Calculated properties

BiInNi2(1 0 0) surface (space group Pmn21, No. 31), film 4.0 angstroms in thickness; SevenNet-l3i5 (machine-learned potential); γ_surf: 0.43 J/m^2
Al5GaN6 (space group P31m), (10-10) surface, 9.4 Å film; DFT-LDA (remark: doubtful: it includes the strain energy of another functional's geometry); γ_surf: 2.52 J/m^2
Al5Cu3Ni2(0 1 0) surface (space group Cm, No. 8), film 6.0 angstroms in thickness; PET-OMat-S (machine-learned potential); γ_surf: 1.51 J/m^2
Al2NP(11-20) surface (space group R3m, No. 160), film 5.2 angstroms in thickness; PET-OMat-S+D3(BJ) (machine-learned potential); γ_surf: 1.08 J/m^2
BiFeI(1 0 0) surface (space group Pmn21, No. 31), film 7.5 angstroms in thickness; GGA-PBEsol; γ_surf: 0.53 J/m^2
TiZrHfN3(0 1 0) surface (space group Imm2, No. 44), film 4.4 angstroms in thickness; PET-MAD-S 1.6 (machine-learned potential); γ_surf: 1.50 J/m^2
ordered Zr0.5Ti0.5N(1 1 0) surface (space group P4/mmm, No. 123), film 8.8 angstroms in thickness; GGA-PBEsol; γ_surf: 1.50 J/m^2
CuBiSeO(1 0 0) surface (space group P4/nmm, No. 129), film 5.8 angstroms in thickness; DFT-LDA (remark: doubtful: it includes the strain energy of another functional's geometry); γ_surf: 0.71 J/m^2
monoclinic HfO2 (space group P21/c), (001) surface, 7.9 Å film; DFT-LDA (remark: doubtful: it includes the strain energy of another functional's geometry); γ_surf: 1.87 J/m^2
Nb4C2PS (space group P-6m2), (11-20) surface, 5.0 Å film; PET-OMAD-S (machine-learned potential); γ_surf: 2.28 J/m^2
Si2CGe (space group R3m), (11-20) surface, 6.9 Å film; PET-OMAD-S (machine-learned potential); γ_surf: 0.74 J/m^2
CsCl-type SiCo (space group Pm-3m), (110) surface, 9.8 Å film; PET-OMat-S (machine-learned potential); γ_surf: 0.81 J/m^2